Cs2SrH2Cl2 (I4/mmm)
functional: r2SCAN+rVV10
ΔE(VB1–VB2): 0.00 eV

tantalum iridium aluminum antimonide (Ta2Ir2AlSb) (I-42d)
functional: DFT-r2SCAN
ΔE(VB1–VB2): 0.00 eV

Zn2(HPO3)2·5H2O (P-1)
functional: DFT-r2SCAN
ΔE(VB1–VB2): 0.00 eV

francium lithium chloride (FrLi3Cl4) (Cmcm)
functional: DFT-r2SCAN
ΔE(VB1–VB2): 0.00 eV

lanthanum copper selenide (LaCu3Se3) (P-31m)
functional: DFT-r2SCAN
ΔE(VB1–VB2): 0.00 eV

lithium barium rhenium nitride (LiBa2ReN4) (P21/m)
functional: DFT-r2SCAN
ΔE(VB1–VB2): 0.00 eV

C22H40N14S4 (P-1)
functional: r2SCAN+rVV10
ΔE(VB1–VB2): 0.00 eV

alpha-strontium metatantalate
functional: DFT-r2SCAN
ΔE(VB1–VB2): 0.00 eV

TaH6C2O2Br3 (P-1)
functional: r2SCAN+rVV10
ΔE(VB1–VB2): 0.00 eV

C12H12F4O8Zn (P-1)
functional: r2SCAN+rVV10
ΔE(VB1–VB2): 0.17 eV

magnesium orthosilicate (Mg2SiO4) (Cmc21)
functional: DFT-r2SCAN
ΔE(VB1–VB2): 0.00 eV

BaPoTeO6 (P312)
functional: DFT-r2SCAN
ΔE(VB1–VB2): 0.89 eV

Na7NbP4 (Pmn21)
functional: DFT-r2SCAN
ΔE(VB1–VB2): 0.00 eV

Ra2PmSbO6 (Fm-3m)
functional: DFT-r2SCAN
ΔE(VB1–VB2): 0.00 eV

C16H14N2O2S (P-1)
functional: r2SCAN+rVV10
ΔE(VB1–VB2): 0.03 eV

K3NbO3S (P21/m)
functional: DFT-r2SCAN
ΔE(VB1–VB2): 0.00 eV

sodium copper thorium selenide (Na2Cu2ThSe4) (C2/m)
functional: DFT-r2SCAN
ΔE(VB1–VB2): 0.40 eV

C11H10O5 (P21)
functional: r2SCAN+rVV10
ΔE(VB1–VB2): 0.04 eV

magnesium tin selenide (MgSn2Se4) (C2/m)
functional: r2SCAN+rVV10
ΔE(VB1–VB2): 0.58 eV

zinc dichromate (ZnCr2O7) (P21)
functional: DFT-r2SCAN
ΔE(VB1–VB2): 0.00 eV

K2Sc2SnS6 (C2/m)
functional: r2SCAN+rVV10
ΔE(VB1–VB2): 0.00 eV

TaF5 (Pnma)
functional: r2SCAN+rVV10
ΔE(VB1–VB2): 0.00 eV

Ca3BeON2 (P4/mmm)
functional: DFT-r2SCAN
ΔE(VB1–VB2): 0.00 eV

lead zirconium fluoride (Pb3ZrF10) (Cmcm)
functional: DFT-r2SCAN
ΔE(VB1–VB2): 0.00 eV

silver gold fluoride (Ag3AuF6) (P21/c)
functional: DFT-r2SCAN
ΔE(VB1–VB2): 0.03 eV

thulium zinc phosphide (TmZn3P3) (P63/mmc)
functional: DFT-r2SCAN
ΔE(VB1–VB2): 0.00 eV

cesium tetragermanate (Cs2Ge4O9) (P63/m)
functional: DFT-r2SCAN
ΔE(VB1–VB2): 0.00 eV

anatase-type ZrO2 (I41/amd)
functional: DFT-r2SCAN
ΔE(VB1–VB2): 0.00 eV

aluminum sulfide (Al2S3) (Cc)
functional: DFT-r2SCAN
ΔE(VB1–VB2): 0.20 eV

stillwellite-type barium borophosphate
functional: DFT-r2SCAN
ΔE(VB1–VB2): 0.36 eV

La2HgI6 (P-31m)
functional: r2SCAN+rVV10
ΔE(VB1–VB2): 1.54 eV

Rb2Pt(OH)6 (R-3)
functional: DFT-r2SCAN
ΔE(VB1–VB2): 0.19 eV